At the HSE06+BSE level, tetragonal carbon disulfide (P4₂/mnm) shows a binding energy of the lowest zero-momentum exciton of 2.881 eV and an energy of the first bright exciton of 3.235 eV.
According to HSE06+BSE, tetragonal AsLi₂S₄Tl (I4̄2m) has a binding energy of the lowest zero-momentum exciton of 0.350 eV.
At the HSE06+BSE level, tetragonal CFN (I4mm) shows a binding energy of the lowest zero-momentum exciton of 4.089 eV, an energy of the first bright exciton of 4.667 eV and a refractive index n at 589 nm with electron-hole interaction of 1.534.
At the G0W0+BSE level, 2H-copper aluminum oxide (P6₃/mmc) (+0.8% uniaxial strain along [11-20]) (remark: doubtful: the reference from which the result counts may be unsound) shows a binding energy of the lowest zero-momentum exciton of 0.574 eV.